Crystal; Space group; Case; Method; Remark; Electron work function [eV]
ditantalum silicide (Ta2Si); Pnma; (100) face, film 16.8 angstroms in thickness; DFT-r2SCAN; -; 3.7
NiCuAl3; -; (11-20) film, about 8 Å thick, with In for the outermost Al; DFT-PBEsol; -; 4.2
Sn2ZnPdSr; P4/nmm; (100) face, film 9.1 angstroms in thickness; DFT-PBEsol; -; 3.9
Ni2Mo; -; (001)-oriented film, thickness ≈ 8 Å, indexed as {0001} in the underlying hexagonal cell, Pt substituted for the outermost Ni; DFT-PBEsol; -; 5.4
AlGaMn4; Cmmm; (100) face, film 3.9 angstroms in thickness; DFT-r2SCAN; -; 4.6
RhAl6Ge2; P-62m; (10-10) surface, 5.8 Å film; DFT-PBEsol; -; 4.3
PdCo3Fe4; I41/amd; (110) face, film 4.1 angstroms in thickness; DFT-r2SCAN; -; 4.7
InRuZr; Cmcm; (001) face, film 11.0 angstroms in thickness; DFT-HSE06; -; 3.9
NbRh2Al3; P4/mmm; (110) surface, 4.2 Å film; DFT-r2SCAN; doubtful: the k-mesh, or the interpolation on it, may be too coarse; 4.5
In2PdIrMg4; P-6m2; (11-20) face, film 11.5 angstroms in thickness; DFT-r2SCAN; -; 4.2
PdRu4Si5; P4/mmm; (110) face, film 8.2 angstroms in thickness; DFT-r2SCAN; -; 4.9
CoFeTa4; I422; (100) face, film 12.1 angstroms in thickness; HISS; -; 3.4